Calculated properties

Within r²SCAN-D4/SMD//B3LYP-D4 with no outer waters, the aqueous conversion of [Cu(CH3O3S)(H2O)3] (roughly tetrahedral, singlet, ligand bound by 1 sulfuryl O) to [Cu(CH3O3S)(H2O)2] (T-shaped, singlet, ligand bound by 1 sulfuryl O) (balanced by liquid water; ligand, in any protonation state: methanesulfonate) (remark: not checked against measurements) is found to have a ΔG° at 25 °C of -6.7 kJ/mol.
Within r²SCAN-D4/SMD//B3LYP-D4 with no outer waters, the aqueous conversion of [In(C2H8N2)(OH)(H2O)3]²⁺ (octahedral, singlet, ligand bound by 2 amine N) to [In(C2H8N2)(OH)(H2O)2]²⁺ (trigonal bipyramidal, singlet, ligand bound by 2 amine N) (balanced by liquid water; ligand, in any protonation state: ethylenediamine) (remark: not checked against measurements) is found to have a ΔG° at 25 °C of 24.1 kJ/mol.
the aqueous conversion of [Hf(NH3)(OH)2(H2O)5]²⁺ (dodecahedral, singlet) to [Hf(NH3)(OH)2(H2O)4]²⁺ (pentagonal bipyramidal, singlet) (balanced by liquid water) was studied in r²SCAN-D4/SMD//B3LYP-D4 with no outer waters (remark: not checked against measurements), where its ΔG° at 25 °C equals -13.9 kJ/mol.
the aqueous conversion of [Cu(CHO2)(H2O)5]⁺ (octahedral, doublet, ligand bound by 1 carboxyl O) to [Cu(CHO2)(H2O)4]⁺ (square pyramidal, doublet, ligand bound by 1 carboxyl O) (balanced by liquid water; ligand, in any protonation state: formate) was studied in LC-ωPBE-D3(BJ)/SMD//B3LYP-D4 with no outer waters (remark: not checked against measurements), where its ΔG° at 25 °C equals -6.0 kJ/mol.
Within ωB97M-V/SMD//B3LYP-D4 with no outer waters, the aqueous conversion of [Fe(C3H2O4)2(H2O)2]⁻ (octahedral, sextet, ligand bound by 4 carboxyl O) to [Fe(C3H2O4)2(H2O)3]⁻ (octahedral, sextet, ligand bound by 3 carboxyl O) (balanced by liquid water; ligand, in any protonation state: malonate) (remark: not checked against measurements) is found to have a ΔG° at 25 °C of 37.0 kJ/mol.
the aqueous conversion of [VOCl2(OH)(H2O)]⁻ (distorted trigonal bipyramidal, doublet) to [VOCl2(OH)(H2O)2]⁻ (octahedral, doublet) (balanced by liquid water) was studied in LC-ωPBE-D3(BJ)/SMD//B3LYP-D4 with no outer waters (remark: not checked against measurements), where its ΔG° at 25 °C equals 16.5 kJ/mol.
Within ωB97M-V/SMD//B3LYP-D4 with no outer waters, the aqueous conversion of [VO2(C4H4O6)(H2O)]⁻ (distorted trigonal bipyramidal, singlet, ligand bound by 1 alcohol O and 1 carboxyl O, protonated at alcohol O and carboxyl O) to [VO(C4H4O6)(OH)2]⁻ (trigonal bipyramidal, singlet, ligand bound by 1 alcohol O and 1 carboxyl O, protonated at alcohol O and carboxyl O) (balanced by liquid water; ligand, in any protonation state: L-tartrate) (remark: not checked against measurements) is found to have a ΔG° at 25 °C of 6.2 kJ/mol.
the aqueous conversion of [MoCl3(OH)(H2O)2] (octahedral, triplet) to [MoCl3(OH)(H2O)2] (octahedral, singlet) was studied in ωB97M-V/SMD//B3LYP-D4 with no outer waters (remark: not checked against measurements), where its ΔG° at 25 °C equals 68.4 kJ/mol.
Within LC-ωPBE-D3(BJ)/SMD//B3LYP-D4 with no outer waters, the aqueous conversion of [Co(C3H4N2)2(H2O)4]²⁺ (octahedral, quartet, ligand bound by 2 ring N, protonated at ring N ×2) to [Co(C3H4N2)2(H2O)2]²⁺ (tetrahedral, quartet, ligand bound by 2 ring N, protonated at ring N ×2) (balanced by liquid water; ligand, in any protonation state: imidazole) (remark: not checked against measurements) is found to have a ΔG° at 25 °C of 9.6 kJ/mol.
the aqueous conversion of [Al(C2H5O7P2)(H2O)4] (octahedral, singlet, ligand bound by 2 phosphoryl O, protonated at alcohol O and phosphoryl O) to [Al(C2H6O7P2)(OH)(H2O)4] (octahedral, singlet, ligand bound by 1 phosphoryl O, protonated at alcohol O and phosphoryl O ×2) (balanced by liquid water; ligand, in any protonation state: 1-hydroxyethane-1,1-diphosphonate) was studied in r²SCAN-D4/SMD//B3LYP-D4 with no outer waters (remark: not checked against measurements), where its ΔG° at 25 °C equals 15.7 kJ/mol.
Within ωB97M-V/SMD//B3LYP-D4 with no outer waters, the aqueous conversion of C5H2F6O2 (singlet, closed by a hydrogen bond from an acidic OH to another of its oxygens, protonated at carbonyl O) to C5H2F6O2 (singlet, protonated at C) (ligand, in any protonation state: hexafluoroacetylacetonate) (remark: not checked against measurements) is found to have a ΔG° at 25 °C of 6.2 kJ/mol.
the aqueous conversion of [Si(C4H3O6)(OH)3]²⁻ (trigonal bipyramidal, singlet, ligand bound by 1 alcohol O and 1 carboxyl O, protonated at alcohol O) to [Si(C4H3O6)(OH)3]²⁻ (tetrahedral, singlet, ligand bound by 1 alcohol O, protonated at alcohol O) (ligand, in any protonation state: L-tartrate) was studied in LC-ωPBE-D3(BJ)/SMD//B3LYP-D4 with no outer waters (remark: not checked against measurements), where its ΔG° at 25 °C equals 13.8 kJ/mol.
Within r²SCAN-D4/SMD//B3LYP-D4 with no outer waters, the aqueous conversion of [NiCl3(H2O)3]⁻ (octahedral, triplet) to [NiCl3(H2O)]⁻ (tetrahedral, triplet) (balanced by liquid water) (remark: not checked against measurements) is found to have a ΔG° at 25 °C of 14.2 kJ/mol.
the aqueous conversion of [MnF(H2O)5]⁺ (octahedral, sextet) to [MnF(H2O)4]⁺ (trigonal bipyramidal, sextet) (balanced by liquid water) was studied in LC-ωPBE-D3(BJ)/SMD//B3LYP-D4 with no outer waters (remark: not checked against measurements), where its ΔG° at 25 °C equals 4.6 kJ/mol.
Within LC-ωPBE-D3(BJ)/SMD//B3LYP-D4 with no outer waters, the aqueous conversion of [Co(NH2OH)(OH)(H2O)4]⁺ (octahedral, quartet, ligand bound by 1 amine N, protonated at O on N) to [Co(NH2OH)(OH)(H2O)3]⁺ (trigonal bipyramidal, quartet, ligand bound by 1 amine N, protonated at O on N) (balanced by liquid water; ligand, in any protonation state: hydroxylamine) (remark: not checked against measurements) is found to have a ΔG° at 25 °C of 7.6 kJ/mol.
Within PBE0-D3(BJ)/SMD//B3LYP-D4 with no outer waters, the aqueous conversion of [Zr(C2H5O2)(OH)3(H2O)] (distorted octahedral, singlet, ligand bound by 1 alcohol O and 1 alcohol OH, protonated at coordinated alcohol O) to [Zr(C2H5O2)(OH)3(H2O)2] (octahedral, singlet, ligand bound by 1 alcohol O, protonated at alcohol O) (balanced by liquid water; ligand, in any protonation state: ethylene glycol) (remark: not checked against measurements) is found to have a ΔG° at 25 °C of 13.3 kJ/mol.
the aqueous conversion of [Fe(C3H5NO2S)(H2O)3]⁺ (octahedral, sextet, ligand bound by 1 amine N, 1 carboxyl O and 1 thiol S) to [Fe(C3H5NO2S)(H2O)4]⁺ (octahedral, sextet, ligand bound by 1 amine N and 1 thiol S) (balanced by liquid water; ligand, in any protonation state: L-cysteinate) was studied in LC-ωPBE-D3(BJ)/SMD//B3LYP-D4 with no outer waters (remark: not checked against measurements; a ligand is largely a radical, so the oxidation state is only formal), where its ΔG° at 25 °C equals 26.3 kJ/mol.
Within ωB97M-V/SMD//B3LYP-D4 with no outer waters, the aqueous conversion of [Cu(S2O3)(H2O)3] (square pyramidal, doublet, ligand bound by 1 S and 1 sulfuryl O) to [Cu(S2O3)(H2O)2] (square planar, doublet, ligand bound by 1 S and 1 sulfuryl O) (balanced by liquid water; ligand, in any protonation state: thiosulfate) (remark: not checked against measurements) is found to have a ΔG° at 25 °C of 8.9 kJ/mol.
Within ωB97M-V/SMD//B3LYP-D4 with 12 explicit outer waters and a learned potential's vibrations, the aqueous conversion of [WO2(C2H4O2)(OH)2(H2O)] (octahedral, singlet, ligand bound by 1 carboxyl O, protonated at carboxyl O) to [WO2(C2H3O2)(OH)(H2O)2] (octahedral, singlet, ligand bound by 1 carboxyl O) (balanced by liquid water; ligand, in any protonation state: acetate) (remark: not checked against measurements; unsure by about 10 kJ/mol) is found to have a ΔG° at 25 °C of 14.0 kJ/mol.
the aqueous conversion of [Pb(C2H4NO2)(H2O)3]⁺ (roughly square pyramidal, singlet, ligand bound by 1 amine N and 1 carboxyl O) to [Pb(C2H4NO2)(H2O)]⁺ (trigonal pyramidal, singlet, ligand bound by 1 amine N and 1 carboxyl O) (balanced by liquid water; ligand, in any protonation state: glycinate) was studied in r²SCAN-D4/SMD//B3LYP-D4 with no outer waters (remark: not checked against measurements), where its ΔG° at 25 °C equals -4.0 kJ/mol.
the aqueous conversion of [MoO2(C2HO4)2(H2O)2] (octahedral, singlet, ligand bound by 2 carboxyl O, protonated at carboxyl O ×2) to [MoO2(C2HO4)2] (octahedral, singlet, ligand bound by 4 carboxyl O, protonated at carboxyl O ×2) (balanced by liquid water; ligand, in any protonation state: oxalate) was studied in ωB97M-V/SMD//B3LYP-D4 with 12 explicit outer waters and a learned potential's vibrations (remark: not checked against measurements; unsure by about 10 kJ/mol; a species often fell apart among outer waters), where its ΔG° at 25 °C equals 6.0 kJ/mol.
the aqueous conversion of [WO2(C6H4O2)(OH)(H2O)]⁻ (distorted octahedral, singlet, ligand bound by 2 phenolic O) to [WO2(C6H4O2)(OH)]⁻ (trigonal bipyramidal, singlet, ligand bound by 2 phenolic O) (balanced by liquid water; ligand, in any protonation state: catecholate) was studied in LC-ωPBE-D3(BJ)/SMD//B3LYP-D4 with no outer waters (remark: not checked against measurements), where its ΔG° at 25 °C equals -6.6 kJ/mol.
the aqueous conversion of [Hf(OH)5(H2O)]⁻ (octahedral, singlet) to [Hf(OH)5]⁻ (trigonal bipyramidal, singlet) (balanced by liquid water) was studied in r²SCAN-D4/SMD//B3LYP-D4 with no outer waters (remark: not checked against measurements), where its ΔG° at 25 °C equals 4.3 kJ/mol.
Within LC-ωPBE-D3(BJ)/SMD//B3LYP-D4 with no outer waters, the aqueous conversion of [CeF2(OH)(H2O)2] (distorted trigonal bipyramidal, doublet) to [CeF2(OH)(H2O)3] (octahedral, doublet) (balanced by liquid water) (remark: not checked against measurements) is found to have a ΔG° at 25 °C of 7.9 kJ/mol.